Computed values

* SiI2N(C(CH3)(NCH3))(CH3) adsorbed on the nickel-terminated (100) surface of δ-phase Ni2Si (indexed with b < a < c): rev-vdW-DF2 (remark: some starts fell apart, so it may be short-lived) d_min(N–Ni), adsorbate N to surface Ni 1.96 Å, d_min(Si–Ni), adsorbate Si to surface Ni 2.19 Å, d_min(I–Ni), adsorbate I to surface Ni 2.61 Å, longest carbon-nitrogen bond length in the adsorbate 1.50 Å, d(C–C) in the adsorbate 1.51 Å, N–Si bond length in the adsorbate 1.91 Å